Simulation summary

We ran HSE12s on Ti2TaAl5 intermetallic (space group Pmmm, orthorhombic) (remark: without LO-TO splitting) and found that its highest phonon wavenumber at q = 0 (without LO–TO splitting) is 361 cm⁻¹.
When Co2PdPt5 (space group I4/mmm) (-1.2% uniaxial strain along [001]) is calculated with MS0 (remark: doubtful: the run may have ended in a false, metastable or unconverged electronic or spin state), the N(E) within ~0.2 eV of E_F is 1.145 states/eV per atom, the spin polarization near the Fermi level is -29.16 % and the largest single-site spin moment (m_max) is 2.129 μ_B.
We ran HISS on hexagonal MnCoGe (space group P63/mmc) (remark: without LO-TO splitting) and found that its highest phonon wavenumber at q = 0 (without LO–TO splitting) is 258 cm⁻¹.
We ran MACE-MPA-0 (machine-learned potential) on the strontium thorium copper sulfide Sr2ThCu2S5 (space group C2/m, monoclinic) and found that its bulk elastic modulus is 44 GPa.
When kesterite Li2CuPS4 is calculated with DFT-LDA, the elastic stiffness c33 is 69.40 GPa, the elastic stiffness c44 is 32.28 GPa, the Γ-point frequency of the computational cell's topmost phonon branch is 512.5 cm⁻¹, the isotropic Poisson ratio (VRH) is 0.328, the longitudinal sound speed in the polycrystalline material is 5.382 km/s and the polycrystalline transverse sound velocity is 2.723 km/s.
When HfGeO4 (space group I-4m2) is calculated with r²SCAN (remark: doubtful: two programs disagree under PBEsol), the c-axis lattice thermal conductivity at 300 K is 10.46 W/m-K.
When TiTaNi2Si2 (space group Amm2) is calculated with HSE, the volume per atom is 13.5 Å³ per atom.
When BaCd4La intermetallic (space group F-43m, cubic) is calculated with r²SCAN, the N(E) within ~0.2 eV of E_F is 0.681 states/eV per atom, the direction-averaged ω_p is 3.890 eV and the product of resistivity and electron mean free path, averaged over directions is 17.47 10⁻¹⁶ Ω m².